First-principles data

Q: What does DFT (PBEsol) give for hexagonal Cs3AuS (#194) (remark: without LO-TO splitting)?
A: The maximum zone-center phonon frequency (no LO-TO splitting) is 227 cm-1.

Task: estimate the PBE+D3(BJ) result for monoclinic SnBeS2 (#8).
Answer: directional harmonic mean hole mass ⟨1/mh*⟩⁻¹ 0.467 m₀, VRH shear modulus G 18.52 GPa, Hill Young's modulus EH 45.87 GPa, Voigt-Reuss-Hill Poisson ratio ν_VRH 0.238 and vL (polycrystal) 3.650 km/s

Task: estimate the SCAN result for trigonal Sc4Mn7Al (#164) (-3% [11-20] uniaxial strain, lateral dimensions fixed).
Answer: density of states N(E) averaged over approximately EF ± 0.4 eV 0.981 states/eV per atom

Task: estimate the r²SCAN+rVV10 result for In4TeSe2S (P3m1).
Answer: VRH shear modulus G 15.09 GPa, Hill Young's modulus EH 38.23 GPa, second-order elastic constant C11 68.59 GPa, second-order elastic constant C12 23.52 GPa and second-order elastic constant C13 12.73 GPa